Computed values

With DFT-r2SCAN, we obtain for Cu_i (q = 0) in InAl4As4Sb in R3m (40-atom cell) a largest displacement magnitude among host-lattice atoms of 0.107 Å. Calculations on a (1 0 0)-oriented surface of CrB-type MoB (7.8 Å film) with r2SCAN+SOC yield a work function Φ of 4.37 eV. With DFT-r2SCAN, we obtain for Nb_Ru in LiAg3Ru2O6 in C2/m (1 in 6) a lattice parameter a of 5.202 Å, a lattice parameter b of 8.939 Å, a c-axis lattice parameter of 6.625 Å, an average nearest-neighbor distance at the 6-coordinate dopant site of 2.012 Å and a ΔV/V (per-atom volumes) of 0.590 %. With PET-OMat-S+D3(BJ) (machine-learned potential), we obtain for Va_Se (q = 0) in TiSn3S6Se2 in P-3m1 (36-atom cell, from the pure elements) (remark: doubtful) a defect formation energy of 1.22 eV.